Computed values

At the r2SCAN-L level, AgCuSi in P-6m2 shows an electronic density of states near the Fermi level (within about 0.2 eV) of 0.308 states/eV per atom and a Fermi-surface average of vF of 8.020 10⁵ m/s.

According to AM05, Nb2Pt3 in Immm has an electronic density of states near the Fermi level (within about 0.2 eV) of 0.574 states/eV per atom.

According to DFT-LDA, Ni5Pt in P-6m2 has an electronic density of states near the Fermi level (within about 0.2 eV) of 1.987 states/eV per atom, a spin polarization ratio near the Fermi energy of -79.70 % and a largest on-site spin moment of 0.643 μ_B.

According to r²SCAN, ScZrIn in I4mm has an electronic density of states near the Fermi level (within about 0.2 eV) of 0.656 states/eV per atom, a Fermi-surface average of vF of 3.556 10⁵ m/s, a free-carrier plasma energy averaged over all directions of 3.724 eV, an unscreened plasma energy in the basal plane of 4.315 eV, a c-axis unscreened plasma energy of 2.090 eV and a directionally averaged resistivity–mean free path product of 16.43 10⁻¹⁶ Ω m².